Computed values

DFT (PBEsol) gives Si replacing Cu (Si$_{Cu}$) in infinite-layer SrCuO$_2$ (P4/mmm) (12.5% Si doping) a density of states within about 0.4 eV of the Fermi level of 0.297 states/eV per atom. DFT (PBEsol) gives Mo substituting for W in HfW4O12 (I4/mmm) (1 in 16) a density of states within about 0.4 eV of the Fermi level of 0.284 states/eV per atom. DFT-LDA predicts that Zn replacing Al (Zn$_{Al}$) in orthorhombic CuInAl (Ima2) (25% Zn doping) has a density of states within about 0.4 eV of the Fermi level of 0.329 states/eV per atom. DFT (PBEsol) gives Ni replacing Ta (Ni$_{Ta}$) in rhombohedral tantalum(IV) sulfide (TaS$_2$) (R-3m) (sublattice concentration 1/8) a density of states within about 0.4 eV of the Fermi level of 0.510 states/eV per atom, a net spin moment of the cell of 0.000 μB and a largest spin moment on one atom of 0.000 μB. HSE06 hybrid DFT gives Zn replacing Ni (Zn$_{Ni}$) in tetragonal SrCuNiP$_2$ (I-4m2) (sublattice concentration 1/5) a density of states within about 0.4 eV of the Fermi level of 0.181 states/eV per atom. r2SCAN+D3(BJ) gives Mg substituting for Ag in YAgAl (P3m1) (1 in 18) a density of states within about 0.4 eV of the Fermi level of 0.506 states/eV per atom. GAM gives ZnInN (P4/nmm) a density of states within about 0.4 eV of the Fermi level of 0.446 states/eV per atom. DFT (PBEsol) gives Ir8Cu2Al5Ga (Amm2) a density of states within about 0.4 eV of the Fermi level of 0.399 states/eV per atom and an energy of mixing from Ir4CuGa3 and Ir4CuAl3 in the I4/mmm structure of 1.783 meV/atom. DFT (PBEsol) predicts that a neutral vacancy on the Zr sublattice (V$_{Zr}$) (next to 6 Mg and 6 Zr) in tetragonal Mg$_4$Zr$_5$ (I4/mmm) (periodic cell with 27 atoms) (remark: doubtful: the average over energy may be far from the value at the Fermi level itself, and can even change the other way) has a density of states within about 0.4 eV of the Fermi level of 1.011 states/eV per atom. r2SCAN meta-GGA predicts that Hf replacing Zr (Hf$_{Zr}$) (site 1 of 2) in trigonal Zr$_2$Ti$_3$NbN$_6$ (P3m1) (sublattice concentration 1/8) has a density of states within about 0.4 eV of the Fermi level of 0.391 states/eV per atom. r2SCAN+SOC gives Ga substituting for Au in Nb3Au (Pm-3n) (1 in 8) a density of states within about 0.4 eV of the Fermi level of 1.081 states/eV per atom. GAM gives AgCu3 (C2/m) a density of states within about 0.4 eV of the Fermi level of 0.282 states/eV per atom. N12 predicts that S substituting for N (site 2 of 4) in Hf3Zr5N8 (P-1) (1 in 16) has a density of states within about 0.4 eV of the Fermi level of 0.311 states/eV per atom. r2SCAN+rVV10 predicts that Mn substituting for Fe in La2FeIn8 (P4/mmm) (1 in 4) (remark: not the ground state) has a density of states within about 0.4 eV of the Fermi level of 0.487 states/eV per atom, a spin polarisation near the Fermi level of -13.78 %, a net spin moment of the cell of 10.63 μB and a largest spin moment on one atom of 3.883 μB. DFT (PBEsol) predicts that S substituting for C in PuNiC2 (Amm2) (6.25% S) has a density of states within about 0.4 eV of the Fermi level of 1.524 states/eV per atom, a spin polarisation near the Fermi level of 75.09 %, a net spin moment of the cell of 42.77 μB and a largest spin moment on one atom of 4.551 μB. rMS-RPBEl predicts that Sc4Ir2CuAgAl8 (Cm) has a density of states within about 0.4 eV of the Fermi level of 0.423 states/eV per atom.